{"formula": "Sc2In3AlN6", "sg": "Pm", "xc": "LDA", "calculated bandgap [eV]": 1.64}
{"formula": "FeVO4", "sg": "Cmmm", "xc": "LAK", "total magnetic moment per atom [Bohr magnetons per atom]": 0.35}
{"formula": "Ir4SiGe3", "sg": "Pm", "xc": "LDA", "heat of formation [eV per atom]": -0.39}
{"formula": "Ga2AlAs3", "sg": "Imm2", "case": "+3% uniaxial strain along [010]", "xc": "GFN1-xTB (tight binding)", "remark": "without LO-TO splitting", "highest phonon wavenumber at q = 0 (without LO–TO splitting) [cm^-1]": 315}
{"formula": "Ti3NbAl2C2", "sg": "P-6m2", "xc": "PBEsol", "DOS near E_F (about ±0.4 eV) [states/eV per atom]": 0.362}
{"formula": "TaW4CN4", "sg": "P-6m2", "case": "+3% biaxial strain in the (0001) plane, other dimensions held", "xc": "LDA (VWN)", "remark": "doubtful: the k-mesh, or the interpolation on it, may be too coarse", "DOS near E_F (about ±0.2 eV) [states/eV per atom]": 0.426}
{"formula": "Au2AlSn", "sg": "P-6m2", "case": "-2.25% uniaxial strain along [0001]", "xc": "PW91", "volume [A^3/atom]": 21.1}
{"formula": "AgBi2Sb2", "sg": "P-3m1", "case": "at 2 GPa", "xc": "PBE", "volume [A^3/atom]": 26.6}
{"formula": "RhO2", "case": "sheet, -2% biaxial strain in its plane", "xc": "PBEsol", "work function Φ [eV]": 6.89}
{"formula": "V6BC3", "sg": "Amm2", "xc": "PET-OMAD-S (machine-learned potential)", "G_Hill [GPa]": 199.8, "aggregate Young's modulus Y (VRH) [GPa]": 488.1, "VRH Poisson's ratio": 0.221, "speed of sound (longitudinal, polycrystalline) [km s⁻¹]": 9.284, "transverse elastic wave velocity in the polycrystal [km s⁻¹]": 5.555, "elastic-constant Debye temperature T_D [K]": 878.6}
{"formula": "Sc4AlInN6", "sg": "Pm", "xc": "r2SCAN", "remark": "doubtful", "directional harmonic mean hole mass ⟨1/m_h*⟩⁻¹ [m_0]": 0.681}
{"formula": "InAuSb2", "sg": "P3m1", "xc": "PET-OMat-S (machine-learned potential)", "volume [A^3/atom]": 33.1}
{"formula": "NaLaZr2O6", "sg": "P4/mmm", "case": "at 16 GPa", "xc": "PBE", "unit-cell edge length a [Å]": 3.982, "c-axis length [Å]": 8.186, "density [g/cm³]": 5.632, "mean nearest-neighbor separation [Å]": 2.164, "minimum first-shell coordination distance d_min of La [Å]": 2.668, "longest La bond length in the first coordination shell [Å]": 2.816}
{"formula": "CuZn3", "sg": "P63/mmc", "xc": "PBEsol", "DOS near E_F (about ±0.2 eV) [states/eV per atom]": 0.219}
{"formula": "NaLiSe", "sg": "P4/nmm", "xc": "LDA", "volume [A^3/atom]": 20.7}
{"formula": "Ba6SiGeO10", "sg": "I-42m", "case": "-1% biaxial strain in the (110) plane", "xc": "PBEsol", "energy relative to the unstrained structure [meV atom⁻¹]": 1.656, "average in-plane stress (tensile positive) [GPa]": -1.524}